DFT results

Compound, Symmetry, System, Method, W off-site displacement Δr [Å]
4H-SiC, P63mc, "W on Si's site, 4H polytype, quasi-cubic (k) Si site, neutral, 2 unpaired electrons", r²SCAN, 0.10
zinc blende gallium monophosphide, -, "tungsten at the gallium position (WGa), charge +1, 2 unpaired electrons", r²SCAN, 0.01
beta-gallium sesquioxide, -, "tungsten at the gallium position (WGa), octahedral Ga site, charge +3", r²SCAN, 0.04
zinc-blende InP, F-43m, "W on In's site, charge +1, 2 unpaired electrons", r²SCAN, 0.01
wurtzite gallium mononitride, P6_3mc, "tungsten at the gallium position (WGa), charge +3", r²SCAN, 0.03
monoclinic HfO2, P21/c, "W on Hf's site, charge +2", r²SCAN, 0.03